DFT results

Rh3Se8 (R-3) by r2SCAN+rVV10 -> elongation of the Wulff shape 1.07, Wulff shape flatness 1, percentage of total facet area from the dominant form in the equilibrium morphology 24 %, mean specific surface energy of the Wulff polyhedron 0.943 J m-2, ΔE_f (5 nm particle) -0.332 eV atom⁻¹, sphericity (Wulff construction) 0.97
In12V3ReO28 (Imm2) by r²SCAN -> highest magnetic moment on any atom 0.39 μ_B, magnetization 0.00 T, energy gain of the FM state over the most stable alternative spin configuration -4 meV per magnetic atom
Fe5Pt4 (I4/mmm), (110) facet by RPBE (remark: on (110), next to Fe and Pt) -> E_ads(dissociated H2, adjacent fragments, RPBE) -0.35 eV
Zr4Zn2O (Fd-3m) by r²SCAN -> density 7.07 g/cm³, energy above the lowest-energy combination of other phases -9 meV/atom, cohesive energy per atom 5.12 eV atom⁻¹, total density of states (TDOS) at E_F 0.39 per eV per atom
MgHfN2 (I41/amd) by r2SCANh -> formation energy from the elements -1.7 eV atom⁻¹
KPd3Hg2 (P6/mmm), (10-10) facet by r²SCAN -> work function 2.5 eV
SrAg9Ga2 (I41/amd), H_i by r²SCAN -> H binding energy (one added atom) -0.26 eV, excess volume of the cell with one added H atom over the pristine cell 2.2 Å3, total magnetic moment of the cell with one extra H atom relative to the pristine cell 0.00 μ_B
BiCuOS (P4/nmm) by r2SCAN+rVV10 -> formation energy from the elements -0.8 eV atom⁻¹
zircon (ZrSiO4), gap: HSE06 by the Bethe-Salpeter equation (on r2SCAN's bands) -> E_b^BSE (lowest singlet exciton) 1.079 eV, splitting between the lowest singlet and the first non-dark singlet 0.000 meV, ΔE_ST 114.9 meV
Ir2Si (Pnma), gold dissolved at low concentration by r²SCAN -> solution energy of Au relative to its pure element 1.30 eV, solution energy of Au at the solubility limit 1.30 eV, Au solute misfit volume ΔV 3.8 Å3
Ni7GeC32O32 (R3) by r2SCAN+rVV10 -> density 1.94 g/cm³, energy above the lowest-energy combination of other phases 468 meV/atom, cohesive energy per atom 5.80 eV atom⁻¹
ordered Hf0.125Ti0.875O2 (P1) by r2SCANh -> calculated band gap E_g 3.7 eV
Ag2CdGeSe4 (I-4) by r2SCAN+rVV10 -> formation energy from the elements -0.3 eV atom⁻¹
Mg4Hg11MnSe16 (I-42m) by r2SCAN+rVV10 -> formation energy from the elements -0.6 eV atom⁻¹
ordered Mg0.25Hg0.75Te (I-42m) by r2SCAN with spin-orbit coupling -> r²SCAN valence-band split-off gap Δ_so 0.763 eV, VB-edge spin splitting Δ_v from r2SCAN 0.000 meV, r²SCAN linear spin-splitting constant α_VBM 0.03 eV Å, Rashba character of the spin texture around the valence band maximum in r²SCAN 0.00 %, conduction-band-edge spin splitting calculated with r²SCAN 0.000 meV
KRhCd3 (Imma), (101) surface by r2SCAN+rVV10 (remark: perhaps lowered by a distortion) -> surface formation energy 0.7 J m-2